Calculated properties

| Compound | Space group | Case | Functional | Result |
|---|---|---|---|---|
| La2Ru4AlIn3B2 | I4mm | - | OFR2 | electronic density of states near the Fermi level (within about 0.4 eV) 0.410 states/eV per atom |
| Y2TaPt9 intermetallic | P4/mmm | - | r²SCAN | electronic density of states near the Fermi level (within about 0.4 eV) 0.357 states/eV per atom |
| InSbTe2 | - | S substituting for Te (5-fold site) in a sheet, 1 in 16 | PBEsol | electronic density of states near the Fermi level (within about 0.4 eV) 0.297 states/eV per atom |
| Sc3Si5 (scandium silicide) | P31m | Ge replacing Si (6-fold site), 1 in 15 | r²SCAN-L | electronic density of states near the Fermi level (within about 0.4 eV) 0.390 states/eV per atom |
| Y8FeGa2 intermetallic | C2/m | - | LDA | electronic density of states near the Fermi level (within about 0.4 eV) 1.047 states/eV per atom |
| W2NCl8 | P-1 | Br replacing Cl (site 4 of 4), 1 in 24 | LDA | electronic density of states near the Fermi level (within about 0.4 eV) 0.629 states/eV per atom |
| beta-MoGe2 | I4/mmm | - | SOGGA | electronic density of states near the Fermi level (within about 0.4 eV) 0.254 states/eV per atom |
| Ca2ZnGa4Al3 intermetallic | P-4m2 | neutral vacant Ca site, 30-atom cell | HSE06 | electronic density of states near the Fermi level (within about 0.4 eV) 0.208 states/eV per atom |
| SrAgSi | P63/mmc | Ga substituting for Si, 1 in 8 | PBEsol | electronic density of states near the Fermi level (within about 0.4 eV) 0.719 states/eV per atom |
| Sr2IrAuC | P4/mmm | Ba substituting for Sr, 1 in 12 | HSE06 | electronic density of states near the Fermi level (within about 0.4 eV) 0.301 states/eV per atom |
| Eu2Sn2O7 | Fd-3m | S substituting for O (next to 4 Eu), 1 in 28 | MS0 | electronic density of states near the Fermi level (within about 0.4 eV) 0.300 states/eV per atom; near-EF spin polarization 99.44 %; net μ_spin per cell 48 μ_B; largest single-site spin moment (m_max) 6.015 μ_B |
| MgAg6Bi intermetallic | P-6m2 | neutral Bi-on-Ag antisite defect (site 2 of 2), 24-atom cell | HSEsol | electronic density of states near the Fermi level (within about 0.4 eV) 0.264 states/eV per atom |